First-principles data

We ran r2SCAN+rVV10 on tetragonal CaBe4CN2 (#123) and found that its magnetic moment is 0.00 μB per atom.
When rhombohedral MgV2H6 (#166) is calculated with PBE, the magnetic moment is 0.00 μB per atom.
We ran r2SCAN on rhombohedral Ra2TiO3(TeO3) (#160) and found that its magnetic moment is 0.00 μB per atom.
We ran PBE on tetragonal V2B (#140) and found that its magnetic moment is 0.00 μB per atom.
We ran r2SCAN+rVV10 on monoclinic Li3Cd2Fe3S8 (#9) and found that its magnetic moment is 0.31 μB per atom.
We ran r2SCAN on orthorhombic W4CoNiB4 (#47) and found that its magnetic moment is 0.00 μB per atom.
When monoclinic MnNi2Zn2 (#10) is calculated with r2SCAN, the magnetic moment is 0.00 μB per atom.
When KYCl4 (P2/c) is calculated with r2SCAN0, the magnetic moment is 0.00 μB per atom.
We ran r2SCAN on hexagonal LaRh3CuP (#187) and found that its magnetic moment is 0.00 μB per atom.
We ran r2SCAN on γ-SrRh2As2 and found that its magnetic moment is 0.00 μB per atom.
We ran r2SCAN on Zn3MoN4 (Pmn21) and found that its magnetic moment is 0.00 μB per atom.
When BaCaMgAs2 (Cmc21) is calculated with r2SCAN+rVV10, the magnetic moment is 0.00 μB per atom.
We ran r2SCAN on rhombohedral Tl3GeTe3 (#148) and found that its magnetic moment is 0.00 μB per atom.
We ran PBE on orthorhombic Cr4ReB5 (#63) and found that its magnetic moment is 0.00 μB per atom.
When full-Heusler DyPd2Pb is calculated with r2SCAN (remark: 4f moments left out), the magnetic moment is 0.00 μB per atom.
We ran r2SCAN+rVV10 on triclinic KGaGe2Se6 (#1) and found that its magnetic moment is 0.00 μB per atom.
When hexagonal Lu3Ru9Be2B4 (#191) is calculated with r2SCAN, the magnetic moment is 0.08 μB per atom.
When rhombohedral Li8Al (#148) is calculated with PBE, the magnetic moment is 0.00 μB per atom.
When tetragonal KCuMoS4 (#82) is calculated with r2SCAN, the magnetic moment is 0.00 μB per atom.
When rhombohedral EuCuO2 (#166) is calculated with PBE, the magnetic moment is 1.50 μB per atom.
We ran r2SCAN on hexagonal Ta2CoBe3 (#194) and found that its magnetic moment is 0.00 μB per atom.
We ran r2SCAN on tetragonal Nd3Ta2N6 (#139) (remark: 4f moments left out) and found that its magnetic moment is 0.00 μB per atom.
We ran r2SCAN on cubic CsAgH2 (#227) and found that its magnetic moment is 0.00 μB per atom.
We ran PBE on NaBa3N (P63/mmc) and found that its magnetic moment is 0.00 μB per atom.